When a surface O atom (bonded to Ge, and to Ti of the adsorbate; 0.1 Å above the adsorbate-free surface's top heavy atom) beside the adsorbed product of the step O-H* + Ti(OiPr)4 → O-Ti(OiPr)3* + iPrOH on Ge(100)-(2×1), with one OH and one H on each dimer, and every OH on the same side of the row (coverage 0.78 per nm²) is calculated with PBEsol ΔSCF on r²SCAN+rVV10 geometries (remark: its lab check passed, but had no case like this; the product may have lower forms), the O 1s core ionization energy (relative to the vacuum level of the surface with no adsorbate, calibrated using one experimental peak) is 535.05 eV.
When (CH3)2NNH2 adsorbed on Ru(0001) precovered with 1.3 hfac per nm² (1.59 nm² cell, hfac: hexafluoroacetylacetonate) is calculated with RPBE//rev-vdW-DF2 (remark: the same calculation in rev-vdW-DF2 missed its lab check on clean surfaces; the clean surface's cell may differ in width), the change in E_ads with respect to the pristine surface (positive = less strongly bound) is -0.45 eV.